According to HSE, the germanium–fluorine complex (Ge_Si–F_i) in diamond cubic Si (Fd-3m) (net magnetization 1 μB (q = 0), 0 μB (q = -1), metastable geometry for q = 0) (remark: one charge is never the lowest (negative U); the pair isn't bound at some charges; from an extrapolated curve; such values missed their lab check) has a ΔE_rel at q = 0, initial geometry q = -1 of 0.18 eV and a Huang–Rhys factor on the q = 0 potential energy surface, starting from the q = -1 structure of 6.6.

According to RPBE//rev-vdW-DF2, Zn(C2H5)2 adsorbed on the Mo(110) surface precovered with 3.6 × 10^14 C2H5/cm² (in-plane cell area 1.12 nm²) (remark: the same calculation in rev-vdW-DF2 missed its lab check on clean surfaces; the layer rearranges into a higher form than its reference, and a lower one may exist; an adsorbed state may be short-lived) has an Ead (negative = bound) of 0.28 eV.

At the rev-vdW-DF2 level, the band of the Ga-O stretch of OH bonded to Ga (mixed with the bend of OH bonded to two Zn; the lower in wavenumber of 2 such; 2 modes per cell) at the reacting site before the step O-H* + MoO2Cl2 → O-MoO2Cl* + HCl on amorphous InGaZnO4 surface model (OH coverage = 6.9 nm⁻²) (in-plane cell area of 1.2 nm²) (remark: not checked against measurements; one small patch, and a learned potential made the glass) shows a per-cell infrared absorption intensity for light polarized normal to the surface of 12 km/mol.

According to r2SCAN on HSE06 geometries, the magnesium–nitrogen complex (Mg_Hf–N_O) in baddeleyite-type HfO2 (charge 0, spin 1/2, on the O site with 3 Hf at a mean 2.08 Å, about C1 symmetry, nucleus: O with 3 Hf at 2.14 to 2.18 Å and 1 Mg at 2.29 Å, 2.67 Å from the atom with the most spin) has a N↑ − N↓ in the atom's Voronoi cell of 0.021 electrons.

According to r²SCAN, BN in the cubic F-43m structure with 3.12% of the N atoms replaced by C (2.7×10²¹ cm⁻³) (ordered neutral dopants, r2SCAN lattice parameters of the pristine host, site symmetry -43m, spin-orbit coupling neglected) (remark: not checked against measurements; another form is close in energy, and other methods may prefer it) has a doping shift ΔEv of the lowest-energy component of the split VB edge of -0.984 eV, a spectral weight (SW) of the lowest of the levels split from the top of the valence band of 15 %, a doping shift ΔEv of the second-lowest-energy component of the split VB edge of 0.360 eV and a spectral weight of the second-lowest sublevel of the split valence band edge of 85 %.

At the rev-vdW-DF2//r2SCAN+rVV10 level, the etch step (*O)3Si(SH) + HF(g) + H2O(g) → (*O)3SiF + H2O(g) + H2S(g) (HF replacing SH, with H2O as the proton's relay) on α-cristobalite SiO2(101) with 4.9 single silanols per nm² (1.63 nm² cell) (remark: r2SCAN+rVV10 missed its lab check on barriers) shows an activation energy Ea with respect to the adsorbed reactant state of 1.25 eV.

According to rev-vdW-DF2, the transition state for diffusion of N into the Si/Ti-terminated TiSi(210) surface (axes b < c < a, the most weakly bound atom of an adsorbed layer of 10.3 N atoms/nm² (10 per cell), with the others left on the surface, between its most stable site on the surface and that up to 2.15 Å deep) (remark: the layer reconstructs the surface, and other reconstructions may be lower) has a maximum host-atom displacement induced by all N atoms in the cell of 2.22 Å and an energy cost of the host-lattice distortion caused by all N atoms in the cell together of 8.80 eV.

At the HSE06-D3(BJ)//r2SCAN+rVV10 with a CCSD(T) cluster correction level, the etch step (*N)2Si(OH)2 + H2O(g) + H2O(g) → (*N)Si(OH)3 + *NH + H2O(g) (H2O breaking the Si-N back bond, with a second H2O as the proton's relay; once the site has reacted with 1 H2O) on β-phase Si3N4 (10-10) surface functionalized with NH2 at 4.5 groups/nm² and NH at 4.5 groups/nm² (simulation cell of 1.32 nm²) (remark: not checked against measurements; a better way to the gas may need less) shows an energy required to desorb the volatile reaction product of 0.45 eV.

According to transition-state theory with Eckart tunneling on PBE0-D3(BJ)//ωB97X-D3(BJ), the gas-phase abstraction Rh(EtCp)(cod) + OH → Rh(cyclo[C(CHCH3)CHCHCHCH])(cod) + H2O (cod: 1,5-cyclooctadiene) (remark: not checked against measurements; overstated, as the saddle lies below the reactants) has a log10 k_HPL at 100 °C (k in cm³/molecule/s) of -9.4, a log10 k_HPL at 200 °C (k in cm³/molecule/s) of -9.8, a log10 k_HPL at 300 °C (k in cm³/molecule/s) of -10.2 and a log10 k_HPL at 400 °C (k in cm³/molecule/s) of -10.5.

At the RPBE level, in-plane migration of the substitutional Si plus Ru-site vacancy pair along the Σ3 (112)[1-10] symmetric tilt boundary of RuAl with the CsCl structure (remark: not checked against measurements; the defect's lowest form includes an antisite, and might come apart; a path might leave an antisite behind) shows an Em along [1-10] of 2.17 eV and an Em along [11-1] of 2.63 eV.

At the TASK level, HfSiO4/Si(001) interface with a nearby oxygen vacancy (in a-HfSiO4, 0.8 Å from the Si(001)/HfSiO4 interface (top Si face, interface 1), site bonded to 2 Si) (remark: one site in one model; a nearby site is lower; a lower state of another sort isn't counted; a lower structure may be missing; the same calculation in HSE06 missed its lab check) shows a spacing of the (q/q−1) and (q+1/q) charge transition levels, U_eff = ε(q/q−1) − ε(q+1/q), at q = +1 of -0.78 eV.

At the r²SCAN level, an O atom (bonded to 1 In and 2 Ga; 3.48 Å from the defect) at interstitial H (charge -1; as a hydroxyl; nearest metals Ga at 2.5 Å, Ga at 2.5 Å, Ga at 2.8 Å, In at 2.8 Å and In at 3.0 Å) in a-In–Ga–Zn–O with cation ratio In:Ga:Zn = 1:2:1 (remark: not checked against measurements; a learned potential made the glass; it may ionize in a larger cell; metals trap two of the electrons, and in HSE06 such forms are almost never as stable as charge +1; includes a lasting rearrangement of the glass; without the cell's charged background, about 0.2 eV higher per unit of positive charge; with the core hole its sign may differ) shows an O 1s XPS binding energy shift (initial-state approximation) referenced to the mean of all O sites in the defect-free film of 0.24 eV and an initial-state ΔBE(O 1s) vs. the same atom without the defect of 0.13 eV.

At the GGA-PBEsol level, C diffusion along the coincidence interface of Mo(001) with TiN(001) (8:9 heterointerface supercell, azimuthal angle 45°, misfit strain of -0.7% and -0.7% accommodated in TiN) (remark: the same calculation in r2SCAN missed its lab check; an idealized interface) shows a ΔE for moving the solute from its most stable bulk Mo site to the segregation site (negative = downhill) of -2.29 eV.

According to HSE06 on r2SCAN geometries, Ti-substituted 4H-SiC (P63mc, 6.25% of C atoms replaced, dopant density 3.0×10²¹ cm⁻³) (neutral impurity under periodic boundary conditions, cubic-like (k) site surrounded by 4 Si, site-symmetry group m (Cs), cell held at the undoped r2SCAN lattice, without spin-orbit coupling) (remark: not checked against measurements; the structure may be peculiar to so small a cell) has a number of mobile carriers per dopant in the bands of the host of 0.00 and a calculated gap between occupied and unoccupied bands of the doped supercell at the sampled k-points of 0.619 eV.

According to HSE, the magnesium–hydrogen complex (Mg_Al–H_i) in w-AlN (charge +1, spin 1/2, about Cs symmetry, nucleus: N with 4 Al at 1.88 to 1.90 Å, 2.93 Å from the atom with the most spin) has a ¹⁴N Fermi contact hyperfine constant of 2.48 MHz, a ¹⁴N anisotropic hyperfine constant b (A∥ = a + 2b) of 3.55 MHz, a ¹⁴N nuclear quadrupole coupling constant of 0.46 MHz, an EFG asymmetry (Vxx − Vyy)/Vzz of 0.04, a N↑ − N↓ in the atom's Voronoi cell of 0.063 electrons and a s contribution to the site's PAW-sphere spin magnetisation of 0.002 electrons.

At the LAK on r2SCAN geometries level, a Ga atom (bonded to 4 O; 3.97 Å from the defect) at interstitial H (charge -1; as a hydroxyl; nearest metals Ga at 2.4 Å, In at 2.8 Å, In at 3.0 Å, In at 3.2 Å and Ga at 3.2 Å) in a-In–Ga–Zn–O with cation ratio In:Ga:Zn = 3:2:1 (remark: such values missed their lab check; a learned potential made the glass; it may ionize in a larger cell; metals trap two of the electrons, and in HSE06 such forms are almost never as stable as charge +1; includes a lasting rearrangement of the glass) shows a gallium-71 quadrupolar coupling C_Q of 16.1 MHz.